Calculated properties

aluminum nitride (AlN), boron substituting for aluminum next to silicon substituting for aluminum (BAl–SiAl), q = 0, point group C1; HSE06 at r²SCAN's lattice; mean B–N distance (defect B to 3 N neighbours): 1.592 Å; smallest bond length r(Si–N) at the defect centre: 1.689 Å